| Formula | Symmetry | Theory | Theoretical difference between the lowest direct and fundamental band gaps (E_dir − E_g) in DD-RSH-CAM [eV] |
|---|---|---|---|
| Ag2MgI4 | I-42m | DD-RSH-CAM with spin-orbit coupling | 0.00 |
| BeGa2Se4 | I-42m | DD-RSH-CAM with spin-orbit coupling | 0.00 |